DFT results

Q: What does r2SCAN+rVV10 give for (benzene)(1,3-cyclohexadiene)ruthenium adsorbed on a full inhibitor layer of acetylacetone (enol) (bound by Hacac → C5H7O2* + ½ H2; 2.5 per nm²), less one molecule per cell, on pristine Ru(0001) (1.57 nm² cell)?
A: The minimum interatomic distance between H of the adsorbed molecule and Ru of the substrate surface is 2.39 Å, the precursor Ru height relative to the top of the undisturbed layer (highest heavy atom) is 2.2 Å and the total Bader charge of the adsorbed molecule is 0.03 e.

Task: estimate the r2SCAN+rVV10 result for H2 adsorbed on methylated amorphous SiO2 (a model of SiOCH), with 2.8 Si-CH3 and 1.4 OH per nm², carrying the product of O-H* + Ru(EtCp)(dmpd) → O-Ru(EtCp)* + Hdmpd (1.45 nm² cell) (remark: one patch of a glass that a learned potential made; the precursor's own reaction is doubtful; the slab may have a lower form).
Answer: minimum interatomic distance between H of the adsorbed molecule and Ru of the substrate surface 1.72 Å, max. intramolecular H-H elongation (adsorbed vs. gas phase) 16 % and total Bader charge of the adsorbed molecule -0.03 e